First-principles data

| Compound | Symmetry | Functional | Result |
|---|---|---|---|
| Cu2FeO2(BO3) | P21/c | r²SCAN+U shifted to the HSE06 gap | static index of refraction (electronic only) 2.12; high-frequency relative permittivity 4.48; refractive index at 589 nm 2.21; optical anisotropy Δn in the long-wavelength limit 0.238; refractive-index anisotropy at 589 nm 0.294; Abbe number 14 |
| Tl3BiPu2Te6 | C2/m | r²SCAN+rVV10 shifted to the HSE06 gap | static index of refraction (electronic only) 3.42; high-frequency relative permittivity 11.7; refractive index at 589 nm 4.32; optical anisotropy Δn in the long-wavelength limit 0.068; refractive-index anisotropy at 589 nm 0.101; lowest photon energy with direct absorption coefficient α_dir ≥ 1 μm⁻¹ 1.19 eV |